When the densely packed B-step with triangular microfacets on the Ti termination of the (111) surface of titanium nitride (TiN) (Fm-3m) (unreconstructed, one layer high, from the vicinal (332) surface with terraces 13.8 Å wide, second lowest-energy edge termination in PBEsol at midway chemical potentials, whose least coordinated atom is Ti with 2 neighbours, with 0.33 fewer N atoms per period than the crystal and its terraces would have, for the Ti atom with 4 neighbours within 2.53 Å) is calculated with GGA-PBEsol, the outward relaxation perpendicular to the vicinal surface relative to the bulk-terminated position is -0.16 Å, the mean bond-length relaxation (d − d_bulk)/d_bulk is -2.3 % and the centre of the occupied d band (ε_d − E_F) is -2.89 eV.